Computed values

When the (110) CdSn$_{3}$Se$_{4}$ surface in P4/mmm, no. 123 (d$_{slab}$ = 14.7 Å) is calculated with BLYP (remark: doubtful: it includes the strain energy of another functional's geometry), the surface energy is 0.12 J/m2.
We ran r2SCAN meta-GGA on the (11$\bar{2}$0) rhombohedral KO$_{3}$I surface (d$_{slab}$ = 9.2 Å) and found that its surface energy is 0.22 J/m2.